{"formula": "Mg1 O2 Sn1", "sg": "Pmm2, No. 25", "xc": "GGA-PBE", "E − E(Imma ordering) [meV per atom]": 7.924}